First-principles data

- ordered Cd₀.₅Zn₀.₅S₀.₇₅Se₀.₂₅ (P3m1): DFT-r2SCAN theoretical width of the largest electronic gap close to EF 1.344 eV, theoretical energy gap between occupied and unoccupied states 1.344 eV
- InAu₂Bi (P6̄m2): DFT-PBEsol electronic density of states near the Fermi level (within about 0.4 eV) 0.363 states/eV per atom, G_VRH 17.88 GPa, Young's modulus E in the Hill approximation 50.26 GPa, elastic stiffness constant C11 102.7 GPa, elastic stiffness constant C12 85.83 GPa, elastic stiffness constant C13 67.71 GPa
- hexagonal molybdenum phosphide(112̄0) slab, 6.4 Å film: DFT-PBE (remark: doubtful: it includes the strain energy of another functional's geometry) surface energy σ 2.42 J/m2
- beta-Si3N4 (P63/m), (0001) surface, 7.3 Å film: RPBE (remark: doubtful: it includes the strain energy of another functional's geometry) surface energy σ 2.46 J/m2; vs observed: Si3N4 (phase not stated): mean surface energy = 1.8 J/m² (clean powder)
- LiLa2TaO6 (P21/c), (010) surface, 5.8 Å film: HSE06@PBE conduction band minimum below the vacuum level 1.48 eV
- ordered ZnS₀.₅Se₀.₅ (R3m), neutral zinc vacancy (next to 3 S and 1 Se), 28-atom cell: DFT-PBEsol average outward displacement of the defect's nearest neighbors -0.060 Å, greatest distance moved by any host atom 0.180 Å
- Zr₃Mo₃Si₂ (R32), under -2% of biaxial strain in the (0001) plane ({111} on the underlying cubic axes): DFT-PBE electronic density of states near the Fermi level (within about 0.4 eV) 0.972 states/eV per atom
- Pb2ZrTiO6 (P4mm): DFT-PBEsol formation energy -2.46 eV per atom
- alpha-cristobalite-like carbon dioxide(001) slab, 7.1 Å film: BLYP theoretical smallest direct gap 5.619 eV
- MgRuN₂ (R3m), neutral nitrogen vacancy (next to 1 Mg and 3 Ru), 28-atom cell, from the pure elements: DFT-r2SCAN ΔEf 0.68 eV
- half-Heusler yttrium platinum bismuthide(110) slab, 11.9 Å film: DFT-r2SCAN conduction band minimum below the vacuum level 3.58 eV
- ordered Cd₀.₇₅Mg₀.₂₅Se (R3̄m), neutral interstitial magnesium, 32-atom cell: DFT-r2SCAN electronic density of states near the Fermi level (within about 0.4 eV) 0.087 states/eV per atom
- ordered TiPtSi₀.₂₅Ge₀.₇₅ (P4̄3m): DFT-PBEsol K0 170 GPa
- germanium-I(001) slab, 10.1 Å film, hydrogen-capped: DFT (LDA) conduction band minimum below the vacuum level 4.19 eV
- ordered Ge₀.₅Si₀.₅O₂ (Pmn2₁): LAK theoretical smallest direct gap 3.868 eV
- ZrTiCS(112̄0) slab (R3m), 10.0 Å film: vdW-DF-cx WF 3.20 eV
- hexagonal lanthanum oxide, neutral lanthanum vacancy, under +2% of biaxial strain in the (0001) plane, 30-atom cell, O-rich: SevenNet-0 (machine-learned potential) ΔEf 2.73 eV
- δ-titanium hydride (Fm3̄m): optB88-vdW electronic density of states near the Fermi level (within about 0.2 eV) 0.596 states/eV per atom, mean magnitude of the group velocity on the Fermi surface 1.878 10⁵ m/s
- TiTaRuCo (P4mm): DFT-PBEsol elastic stiffness constant C13 179.3 GPa, elastic stiffness constant C33 282.4 GPa, elastic stiffness constant C44 76.25 GPa, maximum site-projected spin moment 1.070 Bohr magnetons, VRH Poisson's ratio 0.347
- Zr₃Mn₈Al (P3m1): DFT-PBEsol electronic density of states near the Fermi level (within about 0.4 eV) 1.232 states/eV per atom
- 1T-hafnium disulfide (P3̄m1), atomically thin sheet, 3 layers: PBE+D3(BJ) conduction band minimum below the vacuum level 5.21 eV
- Ag₃CuI₄ (P4̄3m), neutral hydrogen interstitial, 32-atom cell: vdW-DF-C09 (remark: doubtful: the moment doesn't fit the electron count, so bands are partly filled on this k-mesh) total magnetic moment per cell 0.763 Bohr magnetons, maximum site-projected spin moment 0.087 Bohr magnetons
- luzonite-type In₀.₂₅Ga₀.₇₅P: PET-OMat-S (machine-learned potential) mixing energy relative to GaP and InP in the F4̄3m structure 20.10 meV per atom
- Ba₄HF₃Cl₄ (I4̄2m): PET-MAD-S 1.6 (machine-learned potential) K0 42 GPa
- TiAu2 (I4/mmm), (001) surface, 16.9 Å film: DFT-PBEsol electronic density of states near the Fermi level (within about 0.2 eV) 0.935 states/eV per atom, spin polarization near the Fermi level 16.17 %, maximum site-projected spin moment 0.299 Bohr magnetons
- ordered Si₀.₅Ge₀.₅(001) slab (Pmma), 22.0 Å film, hydrogen-capped: HSE06@PBE conduction band minimum below the vacuum level 3.56 eV
- Fe₂CoNi(010) slab (Cm), 5.0 Å film: r²SCAN+rVV10 (remark: doubtful: it includes the strain energy of another functional's geometry) surface energy σ 2.78 J/m2
- beta-yttrium disilicate (C2/m), gallium substituting for silicon, 12.5% Ga: DFT-r2SCAN total magnetic moment per cell 1 Bohr magnetons, maximum site-projected spin moment 0.559 Bohr magnetons
- CoTiO3 (R-3), (0001) surface, 18.4 Å film: DFT-PBEsol WF 4.76 eV
- yuanjiangite (AuSn), (112̄0) surface plane, 8.7 Å film: DFT-PBEsol mean nearest-neighbour distance 2.801 Å, film thickness t from the outermost nuclear positions 6.553 Å, shortest interatomic distance d_min 2.786 Å
- YScCl₆ (R3), atomically thin sheet, 1 layer: PET-OMAD-S+D3(BJ) (machine-learned potential) energy of cleavage 0.24 J/m2
- Ni₃Sn₄(001) slab (C2/m), 15.3 Å film: PW91 WF 4.34 eV